| Compound | System | Method | Remark | Initial-state ΔBE(Zn 1s) vs. the Zn mean in the defect-free film [eV] | Defect-induced initial-state shift in the Zn 1s binding energy of the same atom [eV] |
|---|---|---|---|---|---|
| amorphous In-Ga-Zn oxide (In:Ga:Zn = 2:1:1) | Zn atom (with a share of the trapped electrons; neighbours O at 1.93, 1.94 and 2.04 Å; nearest metal Zn at 2.83 Å; 1.55 Å from the defect) at an O vacancy (charge 0; the missing O was bonded to 3 In and 1 Zn; nearest metals Zn at 1.5 Å, In at 2.1 Å, In at 2.1 Å, In at 2.6 Å and In at 3.5 Å) | r²SCAN | not checked against measurements; a learned potential made the glass; it may ionize in a larger cell; with the core hole its sign may differ | 0.69 | 0.89 |
| amorphous InGaZnO4 (cooled at 3 K/ps) | Zn atom (bonded to 4 O; 3.30 Å from the defect) at an O vacancy holding two H (charge 0; as two H on metals; the missing O was bonded to 2 In and 2 Zn; nearest metals In at 2.0 Å, Zn at 2.0 Å, Zn at 2.2 Å, In at 2.7 Å and Ga at 3.3 Å) | r²SCAN | not checked against measurements; a learned potential made the glass; with the core hole its sign may differ | -0.09 | -0.03 |
| a-InZnO (In:Zn = 1:2) | Zn atom (bonded to 4 O; to 3 O without the defect; 3.73 Å from the defect) at an O vacancy holding two H (charge 0; as two H on metals; the missing O was bonded to 2 In and 1 Zn; nearest metals Zn at 1.8 Å, In at 1.9 Å, In at 2.4 Å, In at 3.1 Å and Zn at 3.6 Å) | r²SCAN | not checked against measurements; a learned potential made the glass; with the core hole its sign may differ | 0.64 | -0.04 |
| a-GaZnO (Ga:Zn = 1:2) | Zn atom (bonded to 4 O; 3.54 Å from the defect) at an O vacancy (charge +2; the missing O was bonded to 1 Ga and 2 Zn; nearest metals Zn at 1.7 Å, Ga at 2.6 Å, Zn at 3.1 Å, Zn at 3.2 Å and Ga at 3.3 Å) | r²SCAN | not checked against measurements; a learned potential made the glass; without the cell's charged background, about 0.2 eV higher per unit of positive charge; with the core hole its sign may differ | 0.13 | 0.11 |